Simulation summary

1. trigonal SbTe [No. 164]: PBE0 (remark: doubtful) calculated largest E_g near the Fermi energy 0.571 eV, calculated HOMO-LUMO energy gap ΔE_HL 0.571 eV
2. (1 1 0) tetragonal Au₂AgAl surface [No. 123], 6.6 Å thick: r2SCAN (remark: doubtful) density of states within about 0.2 eV of the Fermi energy 0.270 states/eV per atom
3. (0 0 1) monoclinic UCuO₄ surface [No. 14], 11.4 Å thick: PBEsol workfunction 4.9 eV
4. (1 1 0) tetragonal Y₂ScZn surface [No. 99], 9.7 Å thick: HSE06 calculated band gap E_g 0.0 eV
5. tetragonal PtAl₅ [No. 140]: PBEsol density of states within about 0.4 eV of the Fermi energy 0.244 states/eV per atom
6. tetragonal Ti₂FeRh₅B₂ [No. 127], neutral boron-on-iron antisite (B_Fe), supercell size: 40 atoms: PBEsol+DMFT maximum PM-phase persistent d-shell moment 2.951 Bohr magnetons, max. d-shell μ_inst 3.084 Bohr magnetons
7. trigonal ordered MoS₁.₅Te₀.₅ [No. 164], neutral tellurium-on-sulfur antisite (Te_S) (site 2 of 3), supercell size: 36 atoms: HSE06+D3(BJ) calculated largest E_g near the Fermi energy 0.578 eV, calculated HOMO-LUMO energy gap ΔE_HL 0.578 eV
8. rhombohedral Au₂Sn₃ [No. 167], silver dopant on a gold site (Ag_Au), 1/12 substitution: PBEsol substitution energy 0.6 eV
9. (101̄1) trigonal Na₂ThAs₂ surface [No. 164], 17.2 Å thick: HSE06 E_vac − E_CBM 4.1 eV
10. Ca2H3F [Pmc21]: N12 volume 12 Å^3/atom
11. rhombohedral Sb₄Te₃ [No. 166]: r²SCAN+D4 (remark: doubtful: it includes the strain energy of another functional's geometry) formation energy -0.1 eV atom⁻¹
12. MoNi6Zn [P4/mmm]: r2SCAN volume 11 Å^3/atom
13. tetragonal Li₂MgTiO₄ [No. 119]: r²SCAN+D3(BJ)-ATM (remark: doubtful) electron effective mass 0.80 m₀
14. (101̄0) hexagonal Zr₂NiP₂ surface [No. 194], 9.7 Å thick: HSE06 (remark: doubtful: it includes the strain energy of another functional's geometry) surface energy per unit area 2.3 J/m²
15. (1 1 0) tetragonal LaYGa₂ surface [No. 123], 10.2 Å thick: r²SCAN+SOC calculated band gap E_g 0.0 eV
16. tetragonal NbPt₉Zn₂ [No. 123]: HSE06 density of states within about 0.4 eV of the Fermi energy 0.482 states/eV per atom
17. Zr2Ti3Si4 [P21/c]: r²SCAN+SOC density of states within about 0.4 eV of the Fermi energy 0.588 states/eV per atom
18. trigonal HfZr₂TaN₄ [No. 156], neutral tantalum vacancy (V_Ta), supercell size: 32 atoms: AM05 density of states within about 0.4 eV of the Fermi energy 0.311 states/eV per atom
19. tetragonal Cr₂Pt₉Cu [No. 123], titanium dopant on a chromium site (Ti_Cr), 1/8 substitution: PBEsol lattice constant a 3.860 angstrom, lattice constant c 11.55 angstrom, mean dopant–neighbour distance over the 12 closest atoms 2.727 angstrom, relative change in mean atomic volume 0.306 %
20. Y₅P₄S, (100) slab, t_film ≈ 9 Å, surface ∥ parent {310}_cubic, outermost Y → La: PBEsol mean distance to the closest neighbouring atom 2.723 angstrom, height difference Δz between the highest and lowest atoms 8.137 angstrom, substituent–host nearest-neighbor distance in the film 2.789 angstrom
21. monoclinic InSiS₃ [No. 12], 2D sheet, 1 monolayer: r²SCAN+rVV10 direction-averaged hole mass m_h (harmonic mean) 0.838 m₀
22. rhombohedral Ga₇Te₁₀ [No. 155], aluminum dopant on a gallium site (Al_Ga) (site 1 of 3), 1/14 substitution: r²SCANh calculated largest E_g near the Fermi energy 1.702 eV, calculated HOMO-LUMO energy gap ΔE_HL 1.702 eV
23. Mg2MnCl6 [C2/m], sheet, 2 layers: HSE06 magnetic moment per atom 0.6 μB per atom
24. Ca4Bi2O [I4/mmm], N substituting for O, 1 in 5: SevenNet-0 (machine-learned potential) substitution energy 3.7 eV
25. Hf₂TiSe₆, neutral hafnium-on-titanium antisite (Hf_Ti) in a sheet, supercell size: 36 atoms: PBEsol IP 5.6 eV
26. cubic TaW₂Mo [No. 225]: SOGGA (remark: doubtful: it includes the strain energy of another functional's geometry) formation energy -0.1 eV atom⁻¹
27. TiCu5 [F-43m]: HSE06 volume 13 Å^3/atom
28. Co7Ag [Cm]: r2SCAN volume 12 Å^3/atom
29. Zr4NbPd3 [P4/mmm], (110) surface, 9.6 Å film: HSE06 calculated band gap E_g 0.0 eV
30. (0 0 1) monoclinic Pd₅S₂ surface [No. 15], 5.3 Å thick: PBEsol density of states within about 0.2 eV of the Fermi energy 0.618 states/eV per atom
31. tetragonal Ta₂MnFe [No. 123]: PBEsol incompressibility 251 GPa
32. tetragonal Pd₂CuAl₃ [No. 123]: PET-MAD-S 1.6 (machine-learned potential) incompressibility 138 GPa